PET-OMat-S (machine-learned potential) predicts that the neutral Ga vacancy in CsGaSe2 in C2/c, no. 15 (pure-element reservoirs, 32-atom supercell) has a formation energy of 3.06 eV.